* gas-phase oxidative addition Ru(cymene) + HBr → RuH(cymene)Br, cymene: p-cymene: ωB97X-D3(BJ) charge on the ruthenium centre in the product by Hirshfeld partitioning 0.29 e